Calculated properties

SiMe3F adsorbed on α-cristobalite SiO2(101) with 4.9 single silanols per nm², coverage 0.61 per nm², intact | r2SCAN+rVV10 | shortest hydrogen bond donated by surface O-H groups, H···F distance 1.78 Å | largest adsorption-induced change in Si-F bond length 0.035 Å
pyrrole adsorbed on amorphous Al2O3 with 7.2 OH per nm², coverage 0.90 per nm², intact | r2SCAN+rVV10 (remark: one small patch, and a learned potential made the glass; the surface is metastable, as it has a lower form; a bond of the surface opens) | d_min(H···O) for N-H···O hydrogen bonds donated by the adsorbate 1.88 Å | largest adsorption-induced change in N-H bond length 0.024 Å
SiMe3(OMe) adsorbed on amorphous Si3N4 with 4.3 NH2 and 4.3 NH per nm², coverage 0.86 per nm², intact | r2SCAN+rVV10 (remark: one small patch, and a learned potential made the glass; the surface is metastable, as it has a lower form) | shortest hydrogen bond donated by surface N-H groups, H···O distance 2.06 Å | largest adsorption-induced change in Si-O bond length 0.018 Å | largest adsorption-induced change in C-O bond length 0.010 Å
HCl adsorbed on Si(100)-(2×1), with one OH and one H on each dimer, and every OH on the same side of the row, coverage 0.85 per nm², intact | r2SCAN+rVV10 | d_min(H···O) for Cl-H···O hydrogen bonds donated by the adsorbate 1.54 Å | largest adsorption-induced change in Cl-H bond length 0.078 Å
SF4(ads) on TiN(111) with NH termination, one NH on every next nitrogen lattice site, coverage 1.08 per nm², intact | r2SCAN+rVV10 (remark: an idealized termination) | shortest hydrogen bond donated by surface N-H groups, H···F distance 2.17 Å | largest adsorption-induced change in S-F bond length 0.033 Å